DFT results

SeTe$_{3}$W$_{2}$ (space group Pmc2$_{1}$), 2D slab, 2 layers thick by TASK (remark: doubtful) → E$_{vac}$ − E$_{VBM}$ 4.16 eV